Simulation summary

With DFT-PBEsol, we obtain for CuNiGe4 (R-3m) a formation energy from the elements of -0.1 eV atom⁻¹. With DFT-HSE06, we obtain for hexagonal Se1 Zr1 (P6_3/mmc, No. 194) (remark: doubtful: it includes the strain energy of another functional's geometry) a formation energy from the elements of -1.5 eV atom⁻¹. With DFT-PBEsol, we obtain for Hf2PtPd (Amm2) an atomic volume of 18 Å³/atom. With DFT-r2SCAN, we obtain for orthorhombic C1 Ti2 (Pbcn, No. 60) a crystallographic density Dx of 4.579 g/cm3, an average nearest-neighbor distance of 2.120 angstrom, a lattice constant a of 4.936 angstrom, a unit-cell edge length b of 5.946 angstrom, a lattice parameter c of 5.325 angstrom and a minimum distance from Ti to any other atom of 2.120 angstrom. With vdW-DF3-opt1, we obtain for cubic Cu2 In1 Ta1 (Fm-3m, No. 225) ((110) plane strained biaxially by +3%) a mean density of states in a window of roughly ±0.2 eV centred on EF of 0.523 states/eV per atom and an avg. Fermi velocity vF of 3.223 10⁵ m/s. With DFT (LDA), we obtain for SnCdSe2 (P63mc) an atomic volume of 27 Å³/atom. With PET-OMAD-S (machine-learned potential), we obtain for InGa2Al2P5 (Imm2) (remark: without LO-TO splitting) a highest Γ-point phonon frequency of 438 cm⁻¹. Calculations on trigonal Ba5 O15 V4 (P-3m1, No. 164) with r2SCAN+D3(BJ) yield a formation energy from the elements of -3.0 eV atom⁻¹. Calculations on YVS4 (I41/amd) with DFT-PBEsol yield a single-crystal elastic constant C33 of 132.5 GPa, a single-crystal elastic constant C44 of 21.80 GPa, a ν_VRH of 0.351, a polycrystalline longitudinal sound velocity of 5.244 km/s, a transverse elastic wave velocity in the polycrystal of 2.513 km/s and an elastic-constant Debye temperature TD of 294.8 K. With DFT-r2SCAN, we obtain for tetragonal Cu3 Ta1 Zn2 (P4/mmm, No. 123) an atomic volume of 13 Å³/atom. With DFT-r2SCAN, we obtain for monoclinic Cd2 Mg2 Se3 Te1 (Pm, No. 6) a lattice constant a of 7.091 angstrom, a unit-cell edge length b of 4.359 angstrom, a lattice parameter c of 7.542 angstrom, a crystallographic density Dx of 4.544 g/cm3, an average nearest-neighbor distance of 2.638 angstrom and a conventional unit cell angle β of 90.02 °. With HSE12s, we obtain for orthorhombic Au1 Pt3 (Pmmm, No. 47) a mean density of states in a window of roughly ±0.2 eV centred on EF of 0.900 states/eV per atom and an avg. Fermi velocity vF of 4.208 10⁵ m/s. With DFT-HSE06, we obtain for Ba2AlTaO6 (Fm-3m) (+1.5% uniaxial strain along [001], other dimensions held) a theoretical energy band gap of 4.7 eV. With evGW0@PBEsol, we obtain for rhombohedral Rb3 Sb1 Te3 (R3m, No. 160) (at the lattice parameters of Cs3SbTe3) a theoretical energy band gap of 2.4 eV. Calculations on orthorhombic Cd2 S3 Se1 Zn2 (Pmm2, No. 25) with DD-PBE0 yield a theoretical energy band gap of 2.3 eV. Calculations on CaPb4S5 (Immm) with PET-MAD-S 1.6 (machine-learned potential) yield a GH of 28.44 GPa, a Young's modulus (Voigt–Reuss–Hill average) of 72.90 GPa, a ν_VRH of 0.282, a polycrystalline longitudinal sound velocity of 3.787 km/s, a transverse elastic wave velocity in the polycrystal of 2.087 km/s and an elastic-constant Debye temperature TD of 233.2 K.